{"formula": "V at the Σ19 (116) symmetric tilt grain boundary about [1-10] in bcc Mo", "case": "area per solute atom of 0.61 nm²", "xc": "r2SCAN meta-GGA", "remark": "not checked against measurements", "FS segregation energy with the solute staying at the site exposed by cleavage, substitutional site in bulk Mo as zero (negative = bound) [eV]": 0.11}
{"formula": "Si–O bond cleavage in Si(OSiH3)(OH)2-OSiH3 (a cluster model of SiO2) by F⁻ in aqueous solution", "case": "4 extra explicit H2O, [etchant] = 1 M, associative pathway", "xc": "B3LYP-D4/C-PCM", "remark": "this method missed its lab check", "free-energy increase ΔG at 25 °C between the two states identified by ωB97M-V as setting the barrier [kJ mol⁻¹]": 70.3}
{"formula": "amorphous In-Ga-O with In:Ga = 1:1", "case": "O atom (neighbours Ga at 1.88 Å (which has 4 O), In at 2.08 Å (4 O), In at 2.13 Å (4 O); 2.35 Å from the defect) at an O vacancy (charge 0; the missing O was bonded to 3 In and 1 Ga; nearest metals In at 1.6 Å, In at 2.0 Å, Ga at 2.4 Å, In at 2.4 Å and In at 3.7 Å)", "xc": "HSE06 ΔSCF on r2SCAN geometries", "remark": "not checked against measurements; a learned potential made the glass", "O 1s BE shift vs. mean O BE of the defect-free film [eV]": -0.11}
{"formula": "gaseous Fe(dmbd)(CO)3", "case": "name: tricarbonyl(2,3-dimethylbutadiene)iron", "xc": "binary-encounter-Bethe (BEB) theory on G0W0 levels//ωB97X-D3(BJ)", "remark": "not checked against measurements", "Maxwellian electron-impact ionization rate coefficient at T_e = 2 eV [m³/s]": 8.2e-16, "Maxwellian electron-impact ionization rate coefficient at T_e = 3 eV [m³/s]": 5.6e-15, "Maxwellian electron-impact ionization rate coefficient at T_e = 5 eV [m³/s]": 3.5e-14, "Maxwellian electron-impact ionization rate coefficient at T_e = 10 eV [m³/s]": 1.8e-13}
{"formula": "initially bare tetragonal SrTiO3(001), SrO-ended, after adsorbing 0.8 HF per nm²", "case": "1.21 nm² cell", "xc": "HSE06//r2SCAN+rVV10", "change in the vacuum level from the unmodified surface, with potentials aligned deep in the slab [eV]": 0.56}
{"formula": "hexagonal La2O3", "sg": "P-3m1", "case": "Al on La's site next to Hf on La's site, charge -1", "xc": "r2SCAN meta-GGA", "q_Bader(O) for one atom 1.3 Å from the defect center [e]": -1.51, "q_Bader(O) for one atom 1.4 Å from the defect center [e]": -1.53, "mean QTAIM charge q(O) of 2 atoms 2.7 Å from the centre of the defect [e]": -1.37, "mean QTAIM charge q(O) of 2 atoms 2.9 Å from the centre of the defect [e]": -1.53, "mean QTAIM charge q(La) of 2 atoms 3.3 Å from the centre of the defect [e]": 2.00, "mean QTAIM charge q(La) of 2 atoms 3.4 Å from the centre of the defect [e]": 2.09}
{"formula": "exchange reaction WH3(O)Cl(g) + BH3(g) → WH4(O)(g) + BH2Cl(g)", "xc": "collision-limit rate theory on r2SCAN-D4//ωB97X-D3(BJ)", "remark": "not checked against measurements; no saddle was found, and the real rate may be far lower; the pair may be trapped as a complex", "common logarithm of an upper bound on the second-order rate coefficient in cm³ molecule⁻¹ s⁻¹ at 100 °C in the infinite-pressure limit": -22.4, "common logarithm of an upper bound on the second-order rate coefficient in cm³ molecule⁻¹ s⁻¹ at 200 °C in the infinite-pressure limit": -19.4, "common logarithm of an upper bound on the second-order rate coefficient in cm³ molecule⁻¹ s⁻¹ at 300 °C in the infinite-pressure limit": -17.5, "common logarithm of an upper bound on the second-order rate coefficient in cm³ molecule⁻¹ s⁻¹ at 400 °C in the infinite-pressure limit": -16.1}
{"formula": "reaction Ni(CH2CHCH2)(Cp)* → Ni(CH2CHCH)(Cp)* + H* on Ni/Si-terminated NiSi(111) precovered with 4.3 I per nm²", "case": "in-plane cell area 1.16 nm²", "xc": "r2SCAN+rVV10//rev-vdW-DF2", "remark": "the same calculation in rev-vdW-DF2 missed its lab check on clean surfaces' barriers; the layer rearranges into a higher form than its reference, and a lower one may exist", "forward barrier E_a,fwd, referenced to the adsorbed reactant [eV]": 1.11}
{"formula": "amorphous In-Zn-O with In:Zn = 1:5", "case": "O atom (bonded to 4 Zn; 3.04 Å from the defect) at an O vacancy (charge 0; the missing O was bonded to 4 Zn; nearest metals Zn at 1.6 Å, Zn at 1.8 Å, Zn at 1.8 Å, Zn at 2.2 Å and Zn at 2.7 Å)", "xc": "r2SCAN meta-GGA", "remark": "such values missed their lab check; a learned potential made the glass; it may ionize in a larger cell", "¹⁷O quadrupole coupling C_Q (eQV_zz/h) [MHz]": -3.52, "electric field gradient asymmetry parameter": 0.54}
{"formula": "binding of the C6H5O3⁻ anion to [Cu(H2O)6]²⁺ yielding [Cu(C6H5O3)(H2O)4]⁺ + 2 H2O in water", "case": "ligand, in any protonation state: maltolate", "xc": "r2SCAN-D4/SMD//B3LYP-D4 with no outer waters", "remark": "the same calculation in ωB97M-V/SMD missed its lab check; the method's mean absolute error on like measurements is 10.1 log units", "log10 of the association constant at 25 °C": 20.6}
{"formula": "In-Ga-Zn oxide (amorphous, 3:2:1 metal atomic ratio)", "case": "O atom (bonded to 2 In and 1 Ga; 2.99 Å from the defect) at interstitial H (charge -1; as a hydroxyl; nearest metals Ga at 2.3 Å, In at 2.5 Å, Ga at 2.5 Å, In at 2.6 Å and In at 2.9 Å)", "xc": "r2SCAN meta-GGA", "remark": "not checked against measurements; a learned potential made the glass; metals trap two of the electrons, and in HSE06 such forms are almost never as stable as charge +1; includes a lasting rearrangement of the glass; without the cell's charged background, about 0.2 eV higher per unit of positive charge; with the core hole its sign may differ", "initial-state O 1s core-level binding energy shift relative to the O average in the defect-free film [eV]": -0.31, "initial-state O 1s core-level binding energy shift relative to the same atom in the defect-free structure [eV]": -0.70}
{"formula": "scandium substituted for one silicon atom 2.1 Å beneath the scandium-terminated (010) surface of ScSi", "case": "b > a > c, Sc off-site after relaxation", "xc": "rev-vdW-DF2", "remark": "a host atom moved far off its site", "perpendicular height of scandium measured from the outermost atoms of the clean surface [Å]": -1.45, "Sc off-centering distance [Å]": 0.89, "shortest Sc–Si distance [Å]": 2.67, "distance of the scandium atom from the nearest neighboring scandium atom [Å]": 2.82, "AIM atomic charge q_Sc [e]": 0.45, "largest atomic displacement in the host lattice [Å]": 1.48}
{"formula": "amorphous In-Zn oxide (In:Zn = 5:1)", "case": "O atom (bonded to 2 In and 2 Zn; 2.26 Å from the defect) at interstitial H (charge -1; as a hydroxyl; nearest metals Zn at 2.5 Å, Zn at 2.7 Å, In at 2.8 Å, In at 2.8 Å and In at 2.9 Å)", "xc": "HSE06 on r2SCAN geometries", "remark": "such values missed their lab check; a learned potential made the glass; it may ionize in a larger cell; metals trap two of the electrons, and in HSE06 such forms are almost never as stable as charge +1", "¹⁷O quadrupole coupling C_Q (eQV_zz/h) [MHz]": 4.34}
{"formula": "the gas-phase dissociative electron attachment e⁻ + Hf(NHtBu)(OMe)3 → Hf(NHtBu)(OMe)2 + OCH3⁻", "xc": "B2GP-PLYP-D3(BJ)//ωB97X-D3(BJ)", "remark": "not checked against measurements", "thermodynamic threshold energy at 0 K [eV]": 3.71}
{"formula": "BN", "sg": "F-43m", "case": "interstitial B, charge 0, C2v symmetry, local vibrational mode: the highest of 3, mainly a stretch of N-B", "xc": "r2SCAN meta-GGA", "fraction of the mode's kinetic energy localized on the defect's B atom": 0.54, "modal KE fraction (N neighbour, 1.27 Å from defect B)": 0.45, "angular deviation from ⟨100⟩ of the motion of the boron atom in the defect [deg]": 0}
{"formula": "amorphous InGaZnO4 cooled from the melt at 3 K/ps", "case": "O atom (bonded to 1 In, 1 Ga and 2 Zn; 2.54 Å from the defect) at an O vacancy (charge +2; the missing O was bonded to 2 Ga and 2 Zn; nearest metals Ga at 2.1 Å, Zn at 2.2 Å, Zn at 2.3 Å, Ga at 2.4 Å and In at 3.4 Å)", "xc": "r2SCAN meta-GGA", "remark": "such values missed their lab check; a learned potential made the glass", "¹⁷O quadrupole coupling C_Q (eQV_zz/h) [MHz]": 0.84, "electric field gradient asymmetry parameter": 0.60}
{"formula": "overall deposition reaction TiCl4(g) + 3/2 NH3(g) → TiN(s) + 1/4 NHNH(g) + 4 HCl(g)", "xc": "RPBE//rev-vdW-DF2", "remark": "this method missed its lab check, putting depositions too far uphill", "ΔE_el for the reaction [eV]": 3.25, "reaction free energy at 200 °C with each gas at 1 bar [eV]": 1.91, "reaction free energy at 300 °C with each gas at 1 bar [eV]": 1.71, "reaction free energy at 400 °C with each gas at 1 bar [eV]": 1.51}
{"formula": "single Co adatom on a 1-ML pseudomorphic Ir overlayer on Cu(111)", "xc": "transition-state theory on PBEsol", "remark": "not checked against measurements; probably depends on the cell's size; the added element's arrangement is assumed; the prefactor is assumed, and may be tenfold off", "single-path hopping rate in the most favorable direction at 25 °C [s⁻¹]": 1.8e+07, "single-path hopping rate in the most favorable direction at 100 °C [s⁻¹]": 2.9e+08, "single-path hopping rate in the most favorable direction at 250 °C [s⁻¹]": 7.5e+09, "single-path hopping rate in the most favorable direction at 400 °C [s⁻¹]": 4.9e+10}
{"formula": "gas-phase formation of Al(OH)3 and C2H6 from Al(C2H5)(OH)2 and H2O by protonolysis", "xc": "transition-state theory with Eckart tunneling on PBE0-D3(BJ)//ωB97X-D3(BJ)", "remark": "the same calculation in ωB97M-V missed its lab check on rates", "log10 of the bimolecular rate constant in cm³/(molecule·s) at 100 °C (high-pressure limit)": -12.2, "log10 of the bimolecular rate constant in cm³/(molecule·s) at 200 °C (high-pressure limit)": -12.4, "log10 of the bimolecular rate constant in cm³/(molecule·s) at 300 °C (high-pressure limit)": -12.5, "log10 of the bimolecular rate constant in cm³/(molecule·s) at 400 °C (high-pressure limit)": -12.5}
{"formula": "HfO2(-111) (monoclinic, hydroxylated, 2.3 terminal OH + 2.3 bridging OH + 2.3 H2O per nm²)", "case": "surface O atom (bonded to 2 Hf, and to C of the adsorbate; 1.0 Å below the adsorbate-free surface's top heavy atom) beside intact adsorbed hexafluoroacetylacetone (enol), coverage 0.76 × 10¹⁴ cm⁻²", "xc": "r2SCAN on r2SCAN+rVV10 geometries", "remark": "at best metastable, as a reacted form is lower; a bond of the surface opens", "initial-state Bader charge of O (no core hole) [e]": -1.26, "final-state Bader charge of O, including the core-hole charge [e]": -0.74}
{"formula": "non-crystalline Al2O3 layer over a non-crystalline InGaZnO4 underlayer", "case": "Zn atom (bonded to 4 O at 1.96 to 2.07 Å; 2.4 Å from the defect's centre; 6.9 Å into the amorphous InGaZnO4 from the interface) at an O vacancy with added F (charge +1; 6.0 Å into the amorphous InGaZnO4 from the interface) in a stack", "xc": "PBEsol ΔSCF on HSE06 geometries", "remark": "atoms' shifts narrowly missed their lab check; one small model of the interface; includes a wider rearrangement of the stack", "XPS binding-energy shift of Zn 2p from the same atom's defect-free value [eV]": 0.20, "Zn 2p core-level shift in the initial-state approximation, with respect to the same atom in the absence of the defect [eV]": 0.18, "final-state term of ΔE_B(Zn 2p) relative to the same atom in the defect-free model [eV]": 0.02}
{"formula": "bare monoclinic ZrO2(-111)", "case": "F atom (in F4W; bonded to W, and to Zr of the surface; F-W 2.18 Å, F-surface Zr 2.10 Å) of the adsorbed product of the step WF5* → WF4* + F* (earlier: WF6 dissociates at its bond to F), coverage 0.75 per nm²", "xc": "r2SCAN ΔSCF on r2SCAN+rVV10 geometries", "remark": "its lab check passed, but had no case like this; the product may have lower forms", "F 1s core-level binding energy (CLBE, from the surface's pre-adsorption vacuum level, aligned to one measured peak) [eV]": 689.78}
{"formula": "third TS in the aqueous-phase Sn-O bond cleavage of Sn(OH)2F-OSn(OH)3 (a cluster model of SnO2) by H2O2 without breaking its O-O bond", "case": "3 further explicit waters, etchant at 1 mol/L, a path on which the metal first binds the new group; at this point: Sn-O breaks and H transfer", "xc": "B3LYP-D4/C-PCM", "Sn–O(leaving group) distance [Å]": 3.317, "imaginary frequency (absolute value) [cm-1]": 60}
{"formula": "Ru(0001) with one hcp-bound O atom per four top-layer Ru atoms (2×2 periodicity)", "case": "Br atom (bonded to Ti, and to 2 Ru of the surface; Br-Ti 2.61 Å, Br-surface Ru 2.60 to 2.75 Å) of intact adsorbed TiBr4, coverage 0.99 × 10¹⁴ cm⁻²", "xc": "r2SCAN on r2SCAN+rVV10 geometries", "remark": "partly dissociated, with a bond stretched by over 18%; at best metastable, as a reacted form is lower; a bond of the surface opens", "initial-state Bader charge of Br (no core hole) [e]": -0.44, "final-state Bader charge of Br, including the core-hole charge [e]": 0.01, "adsorbate Bader electron gain in the core-hole state (overstates charge transfer)": 0.67}